Calculated properties

Crystal & Symmetry & Functional & Remark & Alloy formation enthalpy from the Pm3̄m parent compounds Pd₃In and Mg₃In [meV/atom] \\
\hline
InMgPd₂ & P4/mmm, tetragonal & hybrid DFT (HSE06) & doubtful: it includes the strain energy of another functional's geometry & -403.5 \\